DFT results

P_Si defect near the interface of a HfO2/SiO2 stack on Si-strained Si0.75Ge0.25(001), 2.1 Å into the Si0.75Ge0.25 from interface 1, the upper (001) face of Si0.75Ge0.25 against SiO2; r²SCAN (remark: one site in one model; includes a wider rearrangement of the stack; the same calculation in HSE06 missed its lab check); +1/0 CTL relative to the Si0.75Ge0.25 VBM: 0.30 eV